Q: What does HISS give for O-deficient site (V_O) with added H close to the a-Al2O3/a-SiO2 interface (0.6 Å into the amorphous Al2O3 from interface 1) (remark: one site in one model; the passivant doesn't stay bonded at the defect; includes a wider rearrangement of the stack; an unsure charge correction; its depth differs with its charge; the same calculation in HSE06 missed its lab check)?
A: The +3/+1 CTL referenced to the VBM of amorphous Al2O3 is 2.07 eV.